Calculated properties

Task: estimate the MACE-MPA-0 (machine-learned potential) result for Bi1 Cu4 In3 [Pmm2, no. 25].
Answer: bulk modulus B0 62 GPa

Q: What does PBEsol give for Ir1 Rh1 Si1 Zn1(110) surface [F-43m, no. 216] (6.3-Å-thick slab) (remark: doubtful)?
A: The density of states N(E) averaged over approximately EF ± 0.2 eV is 0.479 states/eV per atom.

Task: estimate the rVV10 result for Pt2 Se3 Te3 Zr1 [Cm, no. 8].
Answer: lattice parameter a 6.802 Å, b 3.921 Å, unit cell dimension c 17.21 Å, mass density 7.965 g/cm^3, average nearest-neighbor distance 2.719 Å and average distance from Pt to its 6 nearest neighbors 2.624 Å

Q: What does rSCAN give for Ag2AuVSe4 [P-42m]?
A: The formation energy is -0.35 eV/atom.